{"formula": "Hf₀.₅Zr₀.₅O₂ + 12.5 at.% Sc + 12.5 at.% Ta (cation basis), orthorhombic Pbca, antipolar", "case": "stress-free, one quasi-random Hf12Zr12Sc4Ta4O64 cell", "xc": "r2SCAN meta-GGA", "remark": "not checked against measurements", "minimum pseudocubic lattice parameter [Å]": 4.997, "length of the middle pseudocubic axis [Å]": 5.059, "max(a_pc, b_pc, c_pc) [Å]": 5.222}
{"formula": "P42/nmc tetragonal HfO₂ containing 12.5% titanium on the metal sites", "case": "clamped to the polar phase's (001) plane at -2% biaxial strain, in its own lowest orientation, one quasi-random Hf28Ti4O64 cell", "xc": "DFT (PBEsol)", "remark": "not checked against measurements; the tetragonal cell is distorted, and is tetragonal only on average", "minimum pseudocubic lattice parameter [Å]": 4.878, "length of the middle pseudocubic axis [Å]": 5.104, "max(a_pc, b_pc, c_pc) [Å]": 5.245}
{"formula": "ZrO₂:Al (Pca2₁, 6.25% cation-site substitution, 1.56% of O sites vacant for charge balance)", "case": "clamped to the polar phase's (001) plane at +1% biaxial strain, in its own lowest orientation, one quasi-random Zr30Al2O63 cell", "xc": "r2SCAN+rVV10", "remark": "not checked against measurements", "minimum pseudocubic lattice parameter [Å]": 5.019, "length of the middle pseudocubic axis [Å]": 5.094, "max(a_pc, b_pc, c_pc) [Å]": 5.309}
{"formula": "antipolar Pbca phase of Hf₀.₅Zr₀.₅O₂ with Er substituted on 6.25% of the cation sites and 1.56% of the O sites vacant for charge compensation", "case": "stress-free, one quasi-random Hf15Zr15Er2O63 cell", "xc": "DFT (PBEsol)", "remark": "not checked against measurements", "minimum pseudocubic lattice parameter [Å]": 5.022, "length of the middle pseudocubic axis [Å]": 5.085, "max(a_pc, b_pc, c_pc) [Å]": 5.244}
{"formula": "charge-compensated Y-doped tetragonal ZrO₂ (P42/nmc) with Y on 18.8% of cation sites and vacancies on 4.69% of O sites", "case": "stress-free, one quasi-random Zr26Y6O61 cell", "xc": "r2SCAN+rVV10", "remark": "nearer to cubic than to tetragonal", "minimum pseudocubic lattice parameter [Å]": 5.139, "length of the middle pseudocubic axis [Å]": 5.142, "max(a_pc, b_pc, c_pc) [Å]": 5.146}
{"formula": "vacancy-compensated Be-doped Hf₀.₅Zr₀.₅O₂ (monoclinic, P21/c) with 9.38% Be on cation sites and 4.69% vacancies on O sites", "case": "stress-free, one quasi-random Zr15Hf14Be3O61 cell", "xc": "r2SCAN+rVV10", "remark": "not checked against measurements", "minimum pseudocubic lattice parameter [Å]": 5.122, "length of the middle pseudocubic axis [Å]": 5.162, "max(a_pc, b_pc, c_pc) [Å]": 5.300}
{"formula": "nonpolar orthorhombic Pbcn HfO₂ co-doped with 6.25% Ta on the cation sublattice and 3.12% N on the anion sublattice", "case": "stress-free, one quasi-random Hf30Ta2O62N2 cell", "xc": "DFT-LDA", "remark": "not checked against measurements", "minimum pseudocubic lattice parameter [Å]": 4.875, "length of the middle pseudocubic axis [Å]": 5.139, "max(a_pc, b_pc, c_pc) [Å]": 5.646}
{"formula": "non-polar orthorhombic (Pbcn) HfO2 with Y on 6.25% of the cation sites, compensating vacancies on 1.56% of the O sites and uncompensated vacancies on 3.12% of the O sites", "case": "stress-free, one quasi-random Hf30Y2O61 cell", "xc": "DFT (PBEsol)", "remark": "not checked against measurements; an electronic state is unsure", "minimum pseudocubic lattice parameter [Å]": 4.943, "length of the middle pseudocubic axis [Å]": 5.195, "max(a_pc, b_pc, c_pc) [Å]": 5.668}
{"formula": "tetragonal (P42/nmc) Hf0.5Zr0.5O2 with Yb on 12.5% of the cation sites and compensating vacancies on 3.12% of the O sites", "case": "stress-free, one quasi-random Hf14Zr14Yb4O62 cell", "xc": "HSE06 hybrid DFT", "remark": "not checked against measurements; the tetragonal cell is distorted, and is tetragonal only on average", "minimum pseudocubic lattice parameter [Å]": 5.105, "length of the middle pseudocubic axis [Å]": 5.108, "max(a_pc, b_pc, c_pc) [Å]": 5.139}
{"formula": "tetragonal HfO₂ in P42/nmc with Al at 6.25% and Y at 6.25% of the cation sites and O vacancies at 3.12% of the O sites for charge neutrality", "case": "stress-free, one quasi-random Hf28Al2Y2O62 cell", "xc": "DFT-LDA", "remark": "not checked against measurements; the tetragonal cell is distorted, and is tetragonal only on average", "minimum pseudocubic lattice parameter [Å]": 5.031, "length of the middle pseudocubic axis [Å]": 5.036, "max(a_pc, b_pc, c_pc) [Å]": 5.081}
{"formula": "tetragonal (P42/nmc) ZrO2 with B on 6.25% of the cation sites and compensating vacancies on 1.56% of the O sites", "case": "stress-free, one quasi-random Zr30B2O63 cell", "xc": "DFT (PBEsol)", "remark": "not checked against measurements; the tetragonal cell is distorted, and is tetragonal only on average", "minimum pseudocubic lattice parameter [Å]": 5.083, "length of the middle pseudocubic axis [Å]": 5.085, "max(a_pc, b_pc, c_pc) [Å]": 5.160}
{"formula": "vacancy-compensated Mn-doped Hf₀.₅Zr₀.₅O₂ (monoclinic, P21/c) with 6.25% Mn on cation sites and 3.12% vacancies on O sites", "case": "stress-free, one quasi-random Hf15Zr15Mn2O62 cell", "xc": "DFT-LDA", "remark": "not checked against measurements", "minimum pseudocubic lattice parameter [Å]": 5.077, "length of the middle pseudocubic axis [Å]": 5.146, "max(a_pc, b_pc, c_pc) [Å]": 5.235}
{"formula": "monoclinic (P21/c) HfO2 with Se on 6.25% of the anion sites", "case": "stress-free, Hf32O60Se4 cell", "xc": "r2SCAN meta-GGA", "remark": "not checked against measurements", "minimum pseudocubic lattice parameter [Å]": 5.239, "length of the middle pseudocubic axis [Å]": 5.264, "max(a_pc, b_pc, c_pc) [Å]": 5.325}
{"formula": "tetragonal (P42/nmc) HfO2 with Ce on 37.5% of the cation sites", "case": "stress-free, one quasi-random Hf20Ce12O64 cell", "xc": "r2SCAN+rVV10", "remark": "the tetragonal cell is distorted, and is tetragonal only on average", "minimum pseudocubic lattice parameter [Å]": 5.195, "length of the middle pseudocubic axis [Å]": 5.220, "max(a_pc, b_pc, c_pc) [Å]": 5.298}
{"formula": "tetragonal ZrO₂ in P42/nmc with Y at 12.5% and Si at 6.25% of the cation sites and O vacancies at 3.12% of the O sites for charge neutrality", "case": "stress-free, one quasi-random Zr26Y4Si2O62 cell", "xc": "DFT (PBEsol)", "remark": "not checked against measurements", "minimum pseudocubic lattice parameter [Å]": 5.097, "length of the middle pseudocubic axis [Å]": 5.131, "max(a_pc, b_pc, c_pc) [Å]": 5.132}
{"formula": "tetragonal (P42/nmc) HfO2 with Sn on 6.25% of the cation sites and uncompensated vacancies on 3.12% of the O sites", "case": "stress-free, one quasi-random Hf30Sn2O62 cell", "xc": "r2SCAN+rVV10", "remark": "not checked against measurements", "minimum pseudocubic lattice parameter [Å]": 5.057, "length of the middle pseudocubic axis [Å]": 5.062, "max(a_pc, b_pc, c_pc) [Å]": 5.191}
{"formula": "charge-compensated Y-doped tetragonal ZrO₂ (P42/nmc) with Y on 6.25% of cation sites and vacancies on 1.56% of O sites", "case": "clamped to the polar phase's (001) plane at -1% biaxial strain, in its own lowest orientation, one quasi-random Zr30Y2O63 cell", "xc": "DFT (PBEsol)", "remark": "not checked against measurements", "minimum pseudocubic lattice parameter [Å]": 5.015, "length of the middle pseudocubic axis [Å]": 5.101, "max(a_pc, b_pc, c_pc) [Å]": 5.213}
{"formula": "charge-compensated Gd-doped tetragonal HfO₂ (P42/nmc) with Gd on 6.25% of cation sites and vacancies on 1.56% of O sites", "case": "clamped to the polar phase's (111) plane at -3% biaxial strain, in its own lowest orientation, one quasi-random Hf30Gd2O63 cell", "xc": "DFT (PBEsol)", "remark": "not checked against measurements; the tetragonal cell is distorted, and is tetragonal only on average", "minimum pseudocubic lattice parameter [Å]": 5.119, "length of the middle pseudocubic axis [Å]": 5.139, "max(a_pc, b_pc, c_pc) [Å]": 5.260}
{"formula": "vacancy-compensated Sr-doped HfO₂ (monoclinic, P21/c) with 3.12% Sr on cation sites and 1.56% vacancies on O sites", "case": "clamped to the polar phase's (111) plane at 0% biaxial strain, in its own lowest orientation, one quasi-random Hf31SrO63 cell", "xc": "r2SCAN+rVV10", "remark": "not checked against measurements; the monoclinic phase is strongly distorted", "minimum pseudocubic lattice parameter [Å]": 5.060, "length of the middle pseudocubic axis [Å]": 5.161, "max(a_pc, b_pc, c_pc) [Å]": 5.400}
{"formula": "tetragonal (P42/nmc) Hf0.5Zr0.5O2 with Be on 3.12% of the cation sites and compensating vacancies on 1.56% of the O sites", "case": "clamped to the polar phase's (111) plane at +2% biaxial strain, in its own lowest orientation, one quasi-random Zr16Hf15BeO63 cell", "xc": "DFT (PBEsol)", "remark": "not checked against measurements; the tetragonal cell is distorted, and is tetragonal only on average", "minimum pseudocubic lattice parameter [Å]": 5.070, "length of the middle pseudocubic axis [Å]": 5.123, "max(a_pc, b_pc, c_pc) [Å]": 5.182}
{"formula": "tetragonal (P42/nmc) ZrO2 with Zn on 9.38% of the cation sites and compensating vacancies on 4.69% of the O sites", "case": "stress-free, one quasi-random Zr29Zn3O61 cell", "xc": "HSE06 hybrid DFT", "remark": "not checked against measurements; the tetragonal cell is distorted, and is tetragonal only on average", "minimum pseudocubic lattice parameter [Å]": 5.098, "length of the middle pseudocubic axis [Å]": 5.114, "max(a_pc, b_pc, c_pc) [Å]": 5.133}
{"formula": "antipolar Pbca phase of HfO₂ with Mg substituted on 9.38% of the cation sites and 4.69% of the O sites vacant for charge compensation", "case": "stress-free, one quasi-random Hf29Mg3O61 cell", "xc": "r2SCAN+rVV10", "remark": "not checked against measurements", "minimum pseudocubic lattice parameter [Å]": 5.006, "length of the middle pseudocubic axis [Å]": 5.082, "max(a_pc, b_pc, c_pc) [Å]": 5.169}
{"formula": "monoclinic (P21/c) Hf0.5Zr0.5O2 with Al on 6.25% of the cation sites and compensating vacancies on 1.56% of the O sites", "case": "clamped to the polar phase's (001) plane at 0% biaxial strain, in its own lowest orientation, one quasi-random Hf15Zr15Al2O63 cell", "xc": "r2SCAN+rVV10", "remark": "not checked against measurements", "minimum pseudocubic lattice parameter [Å]": 5.019, "length of the middle pseudocubic axis [Å]": 5.240, "max(a_pc, b_pc, c_pc) [Å]": 5.258}
{"formula": "Pb-doped Pbcn HfO₂ (6.25 cat.% Pb) with compensating O vacancies on 3.12% of O sites", "case": "stress-free, one quasi-random Hf30Pb2O62 cell", "xc": "r2SCAN+rVV10", "remark": "not checked against measurements", "minimum pseudocubic lattice parameter [Å]": 4.947, "length of the middle pseudocubic axis [Å]": 5.200, "max(a_pc, b_pc, c_pc) [Å]": 5.648}
{"formula": "P42/nmc tetragonal Hf₀.₅Zr₀.₅O₂ containing 12.5% tin on the metal sites", "case": "stress-free, one quasi-random Hf14Zr14Sn4O64 cell", "xc": "DFT (PBEsol)", "remark": "not checked against measurements", "minimum pseudocubic lattice parameter [Å]": 5.068, "length of the middle pseudocubic axis [Å]": 5.072, "max(a_pc, b_pc, c_pc) [Å]": 5.226}
{"formula": "Hf₀.₅Zr₀.₅O₂:Gd (Pca2₁, 6.25% cation-site substitution, 1.56% of O sites vacant for charge balance)", "case": "clamped to the polar phase's (111) plane at +3% biaxial strain, in its own lowest orientation, one quasi-random Hf15Zr15Gd2O63 cell", "xc": "DFT-LDA", "remark": "not checked against measurements", "minimum pseudocubic lattice parameter [Å]": 5.082, "length of the middle pseudocubic axis [Å]": 5.091, "max(a_pc, b_pc, c_pc) [Å]": 5.266}
{"formula": "P42/nmc tetragonal ZrO₂ containing 3.12% tellurium on the metal sites", "case": "stress-free, one quasi-random Zr31TeO64 cell", "xc": "DFT-LDA", "remark": "not checked against measurements", "minimum pseudocubic lattice parameter [Å]": 5.039, "length of the middle pseudocubic axis [Å]": 5.039, "max(a_pc, b_pc, c_pc) [Å]": 5.116}
{"formula": "vacancy-compensated In-doped ZrO₂ (monoclinic, P21/c) with 12.5% In on cation sites and 3.12% vacancies on O sites", "case": "stress-free, one quasi-random Zr28In4O62 cell", "xc": "r2SCAN meta-GGA", "remark": "not checked against measurements", "minimum pseudocubic lattice parameter [Å]": 5.184, "length of the middle pseudocubic axis [Å]": 5.209, "max(a_pc, b_pc, c_pc) [Å]": 5.353}
{"formula": "orthorhombic Pca2₁ HfO₂", "case": "clamped to the polar phase's (101) plane at 0% biaxial strain, in its own lowest orientation", "xc": "DFT (PBEsol)", "remark": "not checked against measurements", "minimum pseudocubic lattice parameter [Å]": 5.018, "length of the middle pseudocubic axis [Å]": 5.041, "max(a_pc, b_pc, c_pc) [Å]": 5.228}
{"formula": "Y/Ta co-doped tetragonal Hf₀.₅Zr₀.₅O₂ (P42/nmc) with 12.5% Y and 12.5% Ta on the cation sites", "case": "stress-free, one quasi-random Hf12Zr12Y4Ta4O64 cell", "xc": "DFT-LDA", "remark": "not checked against measurements", "minimum pseudocubic lattice parameter [Å]": 5.048, "length of the middle pseudocubic axis [Å]": 5.060, "max(a_pc, b_pc, c_pc) [Å]": 5.110}
{"formula": "Ti-doped monoclinic Hf₀.₅Zr₀.₅O₂ (P21/c) with 6.25% of cation sites substituted", "case": "clamped to the polar phase's (111) plane at +1% biaxial strain, in its own lowest orientation, one quasi-random Hf15Zr15Ti2O64 cell", "xc": "r2SCAN meta-GGA", "remark": "not checked against measurements", "minimum pseudocubic lattice parameter [Å]": 4.928, "length of the middle pseudocubic axis [Å]": 5.098, "max(a_pc, b_pc, c_pc) [Å]": 5.291}
{"formula": "ZrO₂:Ca (Pca2₁, 3.12% cation-site substitution, 1.56% of O sites vacant for charge balance)", "case": "clamped to the polar phase's (111) plane at -2% biaxial strain, in its own lowest orientation, one quasi-random Zr31CaO63 cell", "xc": "DFT-LDA", "remark": "not checked against measurements", "minimum pseudocubic lattice parameter [Å]": 4.990, "length of the middle pseudocubic axis [Å]": 5.021, "max(a_pc, b_pc, c_pc) [Å]": 5.171}